Within r²SCAN, Mg2Cd3Se5 (I-4m2) is found to have a shear modulus (Hill average) of 16.11 GPa, a Young's modulus (Hill average) of 43.68 GPa, an elastic constant C11 of 77.72 GPa, an elastic constant C12 of 30.56 GPa and an elastic constant C13 of 44.43 GPa.

NbTa3Al4O16 (#5) was studied in MACE-MPA-0 (machine-learned potential), where its shear modulus (Hill average) equals 82.87 GPa, its Young's modulus (Hill average) equals 217.7 GPa, its Poisson's ratio (Hill average) equals 0.314, its longitudinal speed of sound in a polycrystal equals 6.789 km/s, its transverse speed of sound in a polycrystal equals 3.537 km/s and its elastic Debye temperature equals 539.1 K.

Within SevenNet-l3i5 (machine-learned potential), Ba3BiAs4 (Immm) is found to have a shear modulus (Hill average) of 14.44 GPa, a Young's modulus (Hill average) of 38.08 GPa, a Poisson's ratio (Hill average) of 0.318, a longitudinal speed of sound in a polycrystal of 3.111 km/s, a transverse speed of sound in a polycrystal of 1.607 km/s and an elastic Debye temperature of 165.1 K.

Al2Cu3FeHf2 (#156) was studied in PET-OMat-S (machine-learned potential), where its shear modulus (Hill average) equals 59.97 GPa, its Young's modulus (Hill average) equals 156.3 GPa, its elastic constant C11 equals 215.4 GPa, its elastic constant C12 equals 98.27 GPa, its elastic constant C13 equals 85.43 GPa and its elastic constant C33 equals 223.0 GPa.

AuNi2CrN (#123) was studied in r²SCAN (remark: not the ground state; doubtful), where its shear modulus (Hill average) equals 74.56 GPa, its Young's modulus (Hill average) equals 199.0 GPa, its elastic constant C11 equals 311.9 GPa, its elastic constant C12 equals 157.7 GPa, its elastic constant C13 equals 126.6 GPa and its elastic constant C33 equals 355.6 GPa.

Within SevenNet-l3i5 (machine-learned potential), Co3RhSc4 (#123) is found to have a shear modulus (Hill average) of 26.95 GPa, a Young's modulus (Hill average) of 75.86 GPa, an elastic constant C11 of 188.4 GPa, an elastic constant C12 of 109.0 GPa, an elastic constant C13 of 111.4 GPa and an elastic constant C33 of 187.8 GPa.

Within PET-OMAD-S (machine-learned potential), PbCu2SeS2 (#9) is found to have a shear modulus (Hill average) of 13.10 GPa, a Young's modulus (Hill average) of 36.73 GPa, a Poisson's ratio (Hill average) of 0.401, a longitudinal speed of sound in a polycrystal of 3.606 km/s, a transverse speed of sound in a polycrystal of 1.464 km/s and an elastic Debye temperature of 177.2 K.

Measurements on SiO2 (amorphous, fused quartz) find a longitudinal speed of sound of 5968 m/s and a transverse speed of sound of 3764 m/s. Measurements on SiO2 (amorphous, fused silica) find a Young's modulus of 72 GPa (298 K). Measurements on SiO2 (amorphous, silica glass) find a shear modulus of 31.2 GPa and a Poisson's ratio of 0.165 (293 K, resonant frequency). Measurements on SiO2 (low quartz, P3121) find a Debye temperature of 574 K (from elastic constants, from averaged shear and compressional velocities). Within PET-OMAD-S (machine-learned potential), seifertite (SiO2) (Pbcn) is found to have a shear modulus (Hill average) of 216.7 GPa, a Young's modulus (Hill average) of 524.8 GPa, a Poisson's ratio (Hill average) of 0.211, a longitudinal speed of sound in a polycrystal of 11.72 km/s, a transverse speed of sound in a polycrystal of 7.094 km/s and an elastic Debye temperature of 1181 K.